[TiCl4(OH)(H2O)]2- in aqueous media, six-coordinate octahedral, total spin 1/2 by ωB97M-V/SMD//B3LYP-D4 with 12 explicit outer waters => total IAO charge on the outer water molecules -0.35 e
aqueous-phase [Ca(SO4)(H2O)7], square antiprismatic, singlet, ligand bound by 1 sulfuryl O; ligand, in any protonation state: sulfate by ωB97M-V/SMD//B3LYP-D4 with 12 explicit outer waters => total IAO charge on the outer water molecules 0.15 e
aqueous [Bi(C2H3O2)(OH)(H2O)4]⁺, pentagonal pyramidal, singlet, ligand bound by 1 carboxyl O; ligand, in any protonation state: acetate by ωB97M-V/SMD//B3LYP-D4 with 12 explicit outer waters => total IAO charge on the outer water molecules 0.23 e
aqueous-phase [Mg(C2H4NO2)(OH)(H2O)3], octahedral, singlet, ligand bound by 1 amine N and 1 carboxyl O; ligand, in any protonation state: glycinate by ωB97M-V/SMD//B3LYP-D4 with 12 explicit outer waters => total IAO charge on the outer water molecules -0.10 e
[Zn(C6H6NO6)(H2O)2]− in water, octahedral, singlet, ligand bound by 1 amine N and 3 carboxyl O; ligand, in any protonation state: nitrilotriacetate by ωB97M-V/SMD//B3LYP-D4 with 12 explicit outer waters => total IAO charge on the outer water molecules -0.36 e
[WF4(OH)(H2O)]− in water, octahedral, S = 1 by ωB97M-V/SMD//B3LYP-D4 with 12 explicit outer waters => total IAO charge on the outer water molecules -0.13 e
Ru(C2H7NO)(OH)(H2O)4⁺ (aq), octahedral, singlet, ligand bound by 1 amine N, protonated at alcohol O; ligand, in any protonation state: ethanolamine by ωB97M-V/SMD//B3LYP-D4 with 12 explicit outer waters => total IAO charge on the outer water molecules 0.13 e
Ba(OH)(H2O)7⁺ (aq), dodecahedral geometry, singlet state by ωB97M-V/SMD//B3LYP-D4 with 12 explicit outer waters => total IAO charge on the outer water molecules 0.32 e